Computed values

formula	system	functional	remark	¹⁷O quadrupolar coupling constant C_Q [MHz]
non-crystalline InGaZnO4 formed by cooling at 3 kelvin per picosecond	O atom (bonded to 3 In and 1 Ga; 3.76 Å from the defect) at an O vacancy (charge 0; the missing O was bonded to 2 In and 1 Ga; nearest metals Ga at 1.5 Å, In at 1.8 Å, In at 2.4 Å, Zn at 3.2 Å and Zn at 3.2 Å)	HSE06 on r²SCAN geometries	such values missed their lab check; a learned potential made the glass	-2.55